r2SCAN+rVV10 predicts that SrNaBr$_2$Cl in Cmcm has an electron mass parallel to the a-axis of 0.34 m_e, an electron mass parallel to the c-axis of 0.43 m_e and an electron effective mass along the b axis of 0.47 m_e.